The recoil ejection of SiHBr from the surface of HBr/Si(100) at a coverage of 5.1 HBr per nm² (starting from the clean p(2×2) buckled-dimer surface) (entire SiHBr fragment knocked perpendicularly away from the surface, initially held by 2 Si–Si bonds with its Si atom 2.12 Å lower than the highest atom, lateral cell area 1.18 nm², 0 K) was studied in HSE06 on r2SCAN geometries (remark: the same calculation in r2SCAN missed its lab check on differences between elements' cohesive energies), where its frozen-atom removal energy (to take neutral SiHBr far away with every atom frozen) equals 4.19 eV.
The recoil ejection of AlO from the surface of O-modified Al(110) (4.4 O nm⁻² added to the bare surface) (collective kick of the AlO unit (shared ligands in) along the surface normal, outward, 1 Al–Al, 3 Al–O and 1 O–Al bonds to the surface, Al at −0.94 Å relative to the highest atom, 0.90 nm² cell, 0 K) was studied in PBEsol on r2SCAN geometries (remark: the same calculation in r2SCAN missed its lab check on differences between elements' cohesive energies), where its frozen-atom removal energy (to take neutral AlO far away with every atom frozen) equals 9.87 eV.
Within r2SCAN+rVV10 on r2SCAN geometries, the recoil ejection of Ge from the surface of (100) germanium substrate, originally bare with buckled dimers in a p(2×2) pattern, that has taken up 3.1 × 10¹⁴ O atoms cm⁻² (kick along the outward normal to the Ge atom, which has 1 Ge-Ge and 3 Ge-O bonds to the surface and is outermost, 1.28 nm² cell at 0 K) (remark: the same calculation in r2SCAN missed its lab check on differences between elements' cohesive energies) is found to have a frozen-atom removal energy (to take neutral Ge far away with every atom frozen) of 7.46 eV.
The recoil ejection of O from the surface of chlorinated monoclinic HfO2(-111) with 2.3 terminal Cl per nm² and 6.9 bridging Cl per nm² (outward normal impulse on the oxygen atom, bound to the surface via 4 hafnium neighbors and recessed 3.14 Å from the highest atom, 1.31 nm² simulation cell at 0 K) was studied in HSE06 on r2SCAN geometries (remark: not checked against measurements), where its frozen-atom removal energy (to take neutral O far away with every atom frozen) equals 9.13 eV.
Within RPBE on r2SCAN geometries, the recoil ejection of CuI from the surface of I-modified Cu(111) (1.5 I nm⁻² added to the bare surface) (kick along the outward normal to the group CuI as a whole with ligands that it shared with its neighbours, which has 9 Cu-Cu and 2 I-Cu bonds to the surface and whose Cu lies 2.22 Å below the highest atom, 0.66 nm² cell at 0 K) (remark: the same calculation in r2SCAN missed its lab check on differences between elements' cohesive energies) is found to have a frozen-atom removal energy (to take neutral CuI far away with every atom frozen) of 3.27 eV.
The recoil ejection of AlF from the surface of rearranged form of amorphous Al2O3 with F, then modified (O replaced by 2 F: 0.9 per nm²) (kick along the outward normal to the group AlF as a whole with ligands that it shared with its neighbours, which has 3 Al-O, 1 Al-F and 1 F-Al bonds to the surface and whose Al lies 3.95 Å below the highest atom, 1.11 nm² cell at 0 K) was studied in r2SCAN+rVV10 on r2SCAN geometries (remark: not checked against measurements; a learned potential made the glass), where its frozen-atom removal energy (to take neutral AlF far away with every atom frozen) equals 14.44 eV.
Within r2SCAN+rVV10 on r2SCAN geometries, the recoil ejection of SiF(OH) from the surface of initially bare α-quartz SiO2(0001), closed by siloxane bridges, then modified (added HF: 3.5 per nm²) (kick along the outward normal to the group SiF(OH) as a whole, which has 2 Si-O bonds to the surface and whose Si lies 2.08 Å below the highest atom, 1.44 nm² cell at 0 K) (remark: not checked against measurements) is found to have a frozen-atom removal energy (to take neutral SiF(OH) far away with every atom frozen) of 11.34 eV.